First-principles data

scalar-relativistic r2SCAN gives an isolated system of one neutral helium atom and one neutral fluorine atom (unrestricted formalism, lowest electronic state obtained) an expectation value of S² (1.2 Å apart) of 0.75, an expectation value of S² (1.3 Å apart) of 0.75, an expectation value of S² (1.4 Å apart) of 0.75, an expectation value of S² (1.5 Å apart) of 0.75, an expectation value of S² (1.6 Å apart) of 0.75 and an expectation value of S² (1.8 Å apart) of 0.75.
scalar-relativistic r2SCAN predicts that an isolated pair of neutral Kr and Sb atoms (lowest electronic state found, spin-unrestricted) has an expectation value of S² (1.3 Å apart) of 0.76, an expectation value of S² (1.4 Å apart) of 0.76, an expectation value of S² (1.5 Å apart) of 0.76, an expectation value of S² (1.6 Å apart) of 0.76, an expectation value of S² (1.8 Å apart) of 0.76 and an expectation value of S² (2 Å apart) of 0.76.